{"formula": "Al2BNP2", "sg": "Cm, no. 8", "case": "in the unit cell of Ga2BNP2", "xc": "DFT (PBEsol)", "remark": "without LO-TO splitting", "highest-frequency Γ mode without LO–TO splitting [cm^-1]": 856}
{"formula": "Au2CuNiSn2", "sg": "Immm, no. 71", "xc": "DFT (r2SCAN)", "remark": "without LO-TO splitting", "highest-frequency Γ mode without LO–TO splitting [cm^-1]": 187}